{"formula": "Ni2AgS4", "sg": "Fd-3m", "xc": "HSE12s", "calculated energy band gap [eV]": 0.00}
{"formula": "tetragonal GeS2", "sg": "I-42d", "case": "uniaxial [001] strain of -3%", "observed": "unstrained GeS2 (amorphous): optical gap = 3.15 eV", "xc": "WC", "calculated energy band gap [eV]": 2.68}